Simulation summary

Sc2CoNi intermetallic (P4/mmm) by r²SCAN → bare plasma frequency ωpl 5.30 eV, root-mean-square Fermi velocity 6.23 ×10⁵ m/s, resistivity–mean free path product (ρλ) 11.2 ×10⁻¹⁶ Ω m², minimum plasma frequency 4.91 eV, maximum plasma energy ħω_p 5.48 eV, resistivity scaling figure of merit ρλ for the best axis 10.2 ×10⁻¹⁶ Ω m²
Ca5Al2Bi (I4/mcm) by r²SCAN → bare plasma frequency ωpl 1.67 eV, root-mean-square Fermi velocity 2.55 ×10⁵ m/s, resistivity–mean free path product (ρλ) 49.0 ×10⁻¹⁶ Ω m², minimum plasma frequency 1.59 eV, maximum plasma energy ħω_p 1.71 eV, resistivity scaling figure of merit ρλ for the best axis 46.2 ×10⁻¹⁶ Ω m²
Zn2InAl2 intermetallic (I4/mmm) by r²SCAN → bare plasma frequency ωpl 8.18 eV, root-mean-square Fermi velocity 14.3 ×10⁵ m/s, resistivity–mean free path product (ρλ) 10.8 ×10⁻¹⁶ Ω m², minimum plasma frequency 5.61 eV, maximum plasma energy ħω_p 9.20 eV, resistivity scaling figure of merit ρλ for the best axis 8.62 ×10⁻¹⁶ Ω m²
copper phosphide (Cu7P) (Fm-3m) by r²SCAN → bare plasma frequency ωpl 5.41 eV, root-mean-square Fermi velocity 7.09 ×10⁵ m/s, resistivity–mean free path product (ρλ) 12.5 ×10⁻¹⁶ Ω m²
HfZrAl2 intermetallic (P4/mmm) by r²SCAN → bare plasma frequency ωpl 5.39 eV, root-mean-square Fermi velocity 5.65 ×10⁵ m/s, resistivity–mean free path product (ρλ) 10.1 ×10⁻¹⁶ Ω m², minimum plasma frequency 4.61 eV, maximum plasma energy ħω_p 5.74 eV, resistivity scaling figure of merit ρλ for the best axis 8.84 ×10⁻¹⁶ Ω m²
platinum indium antimonide (Pt6InSb) (P4/mmm) by r²SCAN → bare plasma frequency ωpl 2.37 eV, root-mean-square Fermi velocity 3.20 ×10⁵ m/s, resistivity–mean free path product (ρλ) 29.3 ×10⁻¹⁶ Ω m², minimum plasma frequency 2.32 eV, maximum plasma energy ħω_p 2.40 eV, resistivity scaling figure of merit ρλ for the best axis 29.2 ×10⁻¹⁶ Ω m²
Y3Mg2Cu7 intermetallic (R-3m) by r²SCAN → bare plasma frequency ωpl 4.27 eV, root-mean-square Fermi velocity 4.34 ×10⁵ m/s, resistivity–mean free path product (ρλ) 12.5 ×10⁻¹⁶ Ω m², minimum plasma frequency 4.23 eV, maximum plasma energy ħω_p 4.35 eV, resistivity scaling figure of merit ρλ for the best axis 12.2 ×10⁻¹⁶ Ω m²
Mn2GaAl intermetallic (Pmmm) by r²SCAN → bare plasma frequency ωpl 3.50 eV, root-mean-square Fermi velocity 4.47 ×10⁵ m/s, resistivity–mean free path product (ρλ) 19.9 ×10⁻¹⁶ Ω m², minimum plasma frequency 2.63 eV, maximum plasma energy ħω_p 4.58 eV, resistivity scaling figure of merit ρλ for the best axis 12.6 ×10⁻¹⁶ Ω m²
calcium zinc germanide (CaZn4Ge3) (P4/mmm) by r²SCAN → bare plasma frequency ωpl 3.10 eV, root-mean-square Fermi velocity 6.43 ×10⁵ m/s, resistivity–mean free path product (ρλ) 35.7 ×10⁻¹⁶ Ω m², minimum plasma frequency 2.83 eV, maximum plasma energy ħω_p 3.23 eV, resistivity scaling figure of merit ρλ for the best axis 35.1 ×10⁻¹⁶ Ω m²
CuPtAsO6 (C2/c) by r2SCAN+U → bare plasma frequency ωpl 1.17 eV, root-mean-square Fermi velocity 1.39 ×10⁵ m/s, resistivity–mean free path product (ρλ) 53.9 ×10⁻¹⁶ Ω m², minimum plasma frequency 1.01 eV, maximum plasma energy ħω_p 1.36 eV, resistivity scaling figure of merit ρλ for the best axis 42.9 ×10⁻¹⁶ Ω m²
CaCu2In2 intermetallic (C2/m) by r²SCAN → bare plasma frequency ωpl 5.56 eV, root-mean-square Fermi velocity 7.28 ×10⁵ m/s, resistivity–mean free path product (ρλ) 12.5 ×10⁻¹⁶ Ω m², minimum plasma frequency 5.16 eV, maximum plasma energy ħω_p 5.92 eV, resistivity scaling figure of merit ρλ for the best axis 11.2 ×10⁻¹⁶ Ω m²
Ti3CoZn intermetallic (P21/m) by r²SCAN → bare plasma frequency ωpl 2.21 eV, root-mean-square Fermi velocity 2.15 ×10⁵ m/s, resistivity–mean free path product (ρλ) 23.5 ×10⁻¹⁶ Ω m², minimum plasma frequency 1.37 eV, maximum plasma energy ħω_p 3.02 eV, resistivity scaling figure of merit ρλ for the best axis 13.3 ×10⁻¹⁶ Ω m²
magnesium palladium zinc germanide (MgPd4Zn2Ge) (P4/mmm) by r²SCAN → bare plasma frequency ωpl 6.56 eV, root-mean-square Fermi velocity 8.07 ×10⁵ m/s, resistivity–mean free path product (ρλ) 9.52 ×10⁻¹⁶ Ω m², minimum plasma frequency 6.25 eV, maximum plasma energy ħω_p 6.71 eV, resistivity scaling figure of merit ρλ for the best axis 9.07 ×10⁻¹⁶ Ω m²
BaSrAuAl intermetallic (R3m) by r2SCAN+rVV10 → bare plasma frequency ωpl 2.87 eV, root-mean-square Fermi velocity 3.83 ×10⁵ m/s, resistivity–mean free path product (ρλ) 27.0 ×10⁻¹⁶ Ω m², minimum plasma frequency 2.04 eV, maximum plasma energy ħω_p 3.21 eV, resistivity scaling figure of merit ρλ for the best axis 22.2 ×10⁻¹⁶ Ω m²
InGa3Bi intermetallic (C2/m) by r²SCAN → bare plasma frequency ωpl 5.51 eV, root-mean-square Fermi velocity 8.79 ×10⁵ m/s, resistivity–mean free path product (ρλ) 15.3 ×10⁻¹⁶ Ω m², minimum plasma frequency 4.31 eV, maximum plasma energy ħω_p 6.56 eV, resistivity scaling figure of merit ρλ for the best axis 11.3 ×10⁻¹⁶ Ω m²
calcium cobalt zinc germanide (CaCo2ZnGe2) (P-3m1) by r²SCAN → bare plasma frequency ωpl 4.36 eV, root-mean-square Fermi velocity 5.72 ×10⁵ m/s, resistivity–mean free path product (ρλ) 15.5 ×10⁻¹⁶ Ω m², minimum plasma frequency 2.30 eV, maximum plasma energy ħω_p 5.09 eV, resistivity scaling figure of merit ρλ for the best axis 11.4 ×10⁻¹⁶ Ω m²
calcium gold nitride (Ca3AuN) (Pnma) by r²SCAN → bare plasma frequency ωpl 3.08 eV, root-mean-square Fermi velocity 3.96 ×10⁵ m/s, resistivity–mean free path product (ρλ) 22.7 ×10⁻¹⁶ Ω m², minimum plasma frequency 2.93 eV, maximum plasma energy ħω_p 3.16 eV, resistivity scaling figure of merit ρλ for the best axis 22.1 ×10⁻¹⁶ Ω m²
strontium iron zirconium oxide (Sr2FeZrO6) (P4/mmm) by r2SCAN+U → bare plasma frequency ωpl 2.10 eV, root-mean-square Fermi velocity 5.88 ×10⁵ m/s, resistivity–mean free path product (ρλ) 66.2 ×10⁻¹⁶ Ω m², minimum plasma frequency 1.46 eV, maximum plasma energy ħω_p 2.35 eV, resistivity scaling figure of merit ρλ for the best axis 53.1 ×10⁻¹⁶ Ω m²
Ni8Ge2B3 (Pmmn) by r²SCAN → bare plasma frequency ωpl 2.80 eV, root-mean-square Fermi velocity 3.54 ×10⁵ m/s, resistivity–mean free path product (ρλ) 23.5 ×10⁻¹⁶ Ω m², minimum plasma frequency 2.51 eV, maximum plasma energy ħω_p 3.05 eV, resistivity scaling figure of merit ρλ for the best axis 19.7 ×10⁻¹⁶ Ω m²
Ba3GaAs (C2/m) by r2SCAN+rVV10 → bare plasma frequency ωpl 0.94 eV, root-mean-square Fermi velocity 2.61 ×10⁵ m/s, resistivity–mean free path product (ρλ) 151 ×10⁻¹⁶ Ω m², minimum plasma frequency 0.61 eV, maximum plasma energy ħω_p 1.11 eV, resistivity scaling figure of merit ρλ for the best axis 110 ×10⁻¹⁶ Ω m²
Mn3Fe (Pmm2) by r²SCAN → bare plasma frequency ωpl 2.81 eV, root-mean-square Fermi velocity 2.58 ×10⁵ m/s, resistivity–mean free path product (ρλ) 17.8 ×10⁻¹⁶ Ω m², minimum plasma frequency 1.61 eV, maximum plasma energy ħω_p 3.37 eV, resistivity scaling figure of merit ρλ for the best axis 13.0 ×10⁻¹⁶ Ω m²
CaMg4Pt2 intermetallic (P42/mnm) by r²SCAN → bare plasma frequency ωpl 5.10 eV, root-mean-square Fermi velocity 7.31 ×10⁵ m/s, resistivity–mean free path product (ρλ) 15.0 ×10⁻¹⁶ Ω m², minimum plasma frequency 4.87 eV, maximum plasma energy ħω_p 5.51 eV, resistivity scaling figure of merit ρλ for the best axis 12.6 ×10⁻¹⁶ Ω m²
Pd2Cu3Au3 intermetallic (Immm) by r²SCAN → bare plasma frequency ωpl 6.29 eV, root-mean-square Fermi velocity 7.83 ×10⁵ m/s, resistivity–mean free path product (ρλ) 10.5 ×10⁻¹⁶ Ω m², minimum plasma frequency 5.97 eV, maximum plasma energy ħω_p 6.57 eV, resistivity scaling figure of merit ρλ for the best axis 9.82 ×10⁻¹⁶ Ω m²
alpha-YbAlB4 by r²SCAN → bare plasma frequency ωpl 3.01 eV, root-mean-square Fermi velocity 3.37 ×10⁵ m/s, resistivity–mean free path product (ρλ) 21.1 ×10⁻¹⁶ Ω m², minimum plasma frequency 2.13 eV, maximum plasma energy ħω_p 4.25 eV, resistivity scaling figure of merit ρλ for the best axis 11.5 ×10⁻¹⁶ Ω m²
neodymium iron germanide (NdFe2Ge2) (I4/mmm) by r²SCAN → bare plasma frequency ωpl 3.89 eV, root-mean-square Fermi velocity 4.96 ×10⁵ m/s, resistivity–mean free path product (ρλ) 19.0 ×10⁻¹⁶ Ω m², minimum plasma frequency 3.71 eV, maximum plasma energy ħω_p 4.23 eV, resistivity scaling figure of merit ρλ for the best axis 18.1 ×10⁻¹⁶ Ω m²
strontium triarsenide (C2/m) by r2SCAN+rVV10 → bare plasma frequency ωpl 0.97 eV, root-mean-square Fermi velocity 3.81 ×10⁵ m/s, resistivity–mean free path product (ρλ) 210 ×10⁻¹⁶ Ω m², minimum plasma frequency 0.54 eV, maximum plasma energy ħω_p 1.33 eV, resistivity scaling figure of merit ρλ for the best axis 116 ×10⁻¹⁶ Ω m²
dysprosium copper germanide (Dy2CuGe6) (Amm2) by r²SCAN → bare plasma frequency ωpl 3.93 eV, root-mean-square Fermi velocity 7.34 ×10⁵ m/s, resistivity–mean free path product (ρλ) 25.4 ×10⁻¹⁶ Ω m², minimum plasma frequency 2.92 eV, maximum plasma energy ħω_p 4.45 eV, resistivity scaling figure of merit ρλ for the best axis 21.5 ×10⁻¹⁶ Ω m²
Sr2Pt4GeAs3 (P-4m2) by r²SCAN → bare plasma frequency ωpl 4.25 eV, root-mean-square Fermi velocity 5.01 ×10⁵ m/s, resistivity–mean free path product (ρλ) 15.1 ×10⁻¹⁶ Ω m², minimum plasma frequency 2.89 eV, maximum plasma energy ħω_p 4.79 eV, resistivity scaling figure of merit ρλ for the best axis 12.0 ×10⁻¹⁶ Ω m²
Y6GeAs2Se3 (C2/m) by r²SCAN → bare plasma frequency ωpl 4.11 eV, root-mean-square Fermi velocity 7.70 ×10⁵ m/s, resistivity–mean free path product (ρλ) 23.1 ×10⁻¹⁶ Ω m², minimum plasma frequency 3.91 eV, maximum plasma energy ħω_p 4.21 eV, resistivity scaling figure of merit ρλ for the best axis 21.6 ×10⁻¹⁶ Ω m²
Ca8PdAu2 intermetallic (C2/m) by r²SCAN → bare plasma frequency ωpl 2.40 eV, root-mean-square Fermi velocity 3.49 ×10⁵ m/s, resistivity–mean free path product (ρλ) 31.8 ×10⁻¹⁶ Ω m², minimum plasma frequency 2.15 eV, maximum plasma energy ħω_p 2.56 eV, resistivity scaling figure of merit ρλ for the best axis 29.2 ×10⁻¹⁶ Ω m²
nickel ruthenium phosphide (NiRu3P8) (P2/m) by r²SCAN → bare plasma frequency ωpl 2.49 eV, root-mean-square Fermi velocity 3.24 ×10⁵ m/s, resistivity–mean free path product (ρλ) 31.0 ×10⁻¹⁶ Ω m², minimum plasma frequency 1.44 eV, maximum plasma energy ħω_p 3.24 eV, resistivity scaling figure of merit ρλ for the best axis 23.2 ×10⁻¹⁶ Ω m²
TiNiIr2 intermetallic (P4/mmm) by r²SCAN → bare plasma frequency ωpl 5.23 eV, root-mean-square Fermi velocity 5.15 ×10⁵ m/s, resistivity–mean free path product (ρλ) 9.81 ×10⁻¹⁶ Ω m², minimum plasma frequency 4.35 eV, maximum plasma energy ħω_p 5.62 eV, resistivity scaling figure of merit ρλ for the best axis 8.60 ×10⁻¹⁶ Ω m²